DFT results

crystal & symmetry & functional & C$_{44}$ [GPa] & Poisson's ratio (Voigt–Reuss–Hill average) & polycrystalline longitudinal sound velocity [km/s] & transverse acoustic velocity v$_{T}$ in polycrystalline form [km/s] & Debye temperature Θ$_{D}$ from the average sound velocity [K] \\
\hline
Ir$_{6}$CrMo & P4/mmm, #123 & MACE-MPA-0 (machine-learned potential) & 258.8 & 0.226 & 5.885 & 3.502 & 474.6 \\